According to RPBE//r2SCAN+rVV10, the reaction C4H9S* → C4H8 + SH* at a full inhibitor layer of butanethiol (bound by BuSH → C4H9S* + ½ H2; 5.7 per nm²) on bare Ir(111) surface (slab cell with a surface area of 1.59 nm²) (remark: r2SCAN+rVV10 missed its lab check on layers' densities and losses; a structure isn't fully relaxed) has an activation barrier of 1.65 eV.

According to r2SCAN+rVV10, the reaction Mo(PhEt)2 → Mo(PhEt)* + PhEt (Mo(PhEt)2 = bis(ethylbenzene)molybdenum) on α-cristobalite SiO2(101) with 4.9 Cl per nm² (1.63 nm² cell) (remark: this method missed its lab check on barriers; a higher saddle may lie on the way; a lower path may exist) has an activation barrier (from the adsorbed state) of 2.55 eV and a transition-state energy (relative to the separated reactants) of 1.90 eV.

At the HSE06-D3(BJ)//r2SCAN+rVV10 level, the reaction Ru(cymene)(chd·H)* + H2 → RuH(cymene)* + chd·H2 on O-Ru(cymene)(chd·H)*-decorated amorphous HfO2 (6.7 OH per nm²), made by O-H* + Ru(cymene)(chd) → O-Ru(cymene)(chd·H)* (slab cell with a surface area of 1.19 nm²) (remark: not checked against measurements; a lower path may exist; an unconfirmed saddle; one patch of a glass that a learned potential made) shows an activation barrier (from the adsorbed state) of 1.29 eV and a transition-state energy (relative to the separated reactants) of 1.14 eV.

At the rev-vdW-DF2//r2SCAN+rVV10 level, the reaction Ru(tmm)(CO)3 → Ru(tmm)(CO)2* + CO* (Ru(tmm)(CO)3 = tricarbonyl(trimethylenemethane)ruthenium) on Mo(110), with half a layer of O in threefold hollows (2×1) (1.12 nm² cell) (remark: r2SCAN+rVV10 missed its lab check on barriers; a lower, reacted state exists) shows an activation barrier (from the adsorbed state) of 0.47 eV.

According to optB88-vdW//r2SCAN+rVV10, the reaction Hf(NEtMe)4 → Hf(NEtMe)3* + NEtMe* (with further changes of bonds; Hf(NEtMe)4 = tetrakis(ethylmethylamido)hafnium) on wurtzite-phase ZnO(0001) hydroxylated to a coverage of 5.6 bridge-bonded OH per nm² (slab cell with a surface area of 1.08 nm²) (remark: r2SCAN+rVV10 missed its lab check on barriers; crowded by its periodic images; includes a rearrangement of the surface; the polar slab has an unscreened field) has an activation barrier (from the adsorbed state) of 0.65 eV.

According to optB88-vdW//r2SCAN+rVV10, the reaction MoH(C5H5)2* + H2 → MoH2(C5H5)2* + H* (with that H on an atom that held the fragment, and then MoC10H12 leaves to the gas) on a-Ta2O5 (4.7 OH/nm²) bearing O-MoH(C5H5)2* formed by O-H* + Cp2MoH2 → O-MoH(C5H5)2* + H2 (slab cell with a surface area of 1.27 nm²) (remark: not checked against measurements; a lower path may exist; one patch of a glass that a learned potential made; the precursor's own reaction is doubtful; the slab has a lower form) has an activation barrier (from the adsorbed state) of 1.12 eV and a transition-state energy (relative to the separated reactants) of 1.03 eV.

According to optB88-vdW//r2SCAN+rVV10, the reaction Ge-H* + SiCl4 → Ge-SiCl3* + HCl on Ge(100)-2×1:H, with a single H on every dimer atom (slab cell with a surface area of 1.28 nm²) (remark: r2SCAN+rVV10 missed its lab check on barriers) has an activation barrier (from the adsorbed state) of 1.59 eV and a transition-state energy (relative to the separated reactants) of 1.17 eV.

According to RPBE//r2SCAN+rVV10, the reaction Mn(EtCp)2 → Mn(EtCp)* + EtCp* (Mn(EtCp)2 = bis(ethylcyclopentadienyl)manganese) on bare Ru(0001) (1.01 nm² cell) (remark: r2SCAN+rVV10 missed its lab check on barriers; crowded by its periodic images; from a constrained structure, not a true saddle; the adsorbed molecule has a nearly broken bond) has an activation barrier (from the adsorbed state) of 0.79 eV.

At the RPBE//r2SCAN+rVV10 level, the reaction C8H18O3P* → C8H18O2P* + O* at a full inhibitor layer of octylphosphonic acid (bound by OctPO3H2 → PC8H18O3* + ½ H2; 5.4 per nm²) on bare W(110) surface (slab cell with a surface area of 1.48 nm²) (remark: r2SCAN+rVV10 missed its lab check on layers' densities and losses; an unconfirmed saddle; the saddle covers only part of the step) shows an activation barrier of 1.59 eV.

According to HSE06-D3(BJ)//r2SCAN+rVV10, the reaction Mo(CO)6 → Mo(CO)5* + CO on Si(100)(2×1) saturated with one NH2/H pair per dimer (all NH2 on one side of the row) (slab cell with a surface area of 1.18 nm²) (remark: r2SCAN+rVV10 missed its lab check on barriers) has an activation barrier (from the adsorbed state) of 1.40 eV and a transition-state energy (relative to the separated reactants) of 0.81 eV.

At the rev-vdW-DF2//r2SCAN+rVV10 level, the reaction Si-H* + MoO2Cl2 → Si-Cl* + MoHO2Cl on Si0.5Ge0.5(100)-(2×1) slab with one H adsorbed on each atom of the surface dimers (slab cell with a surface area of 1.22 nm²) (remark: r2SCAN+rVV10 missed its lab check on barriers; one random arrangement of the alloy) shows an activation barrier (from the adsorbed state) of 0.86 eV and a transition-state energy (relative to the separated reactants) of 0.48 eV.

According to r2SCAN+rVV10, the reaction MoOCl4 → MoOCl3* + Cl* on TiC(100) (clean surface) (slab cell with a surface area of 1.21 nm²) (remark: this method missed its lab check on barriers) has an activation barrier (from the adsorbed state) of 0.66 eV and a transition-state energy (relative to the separated reactants) of -3.20 eV.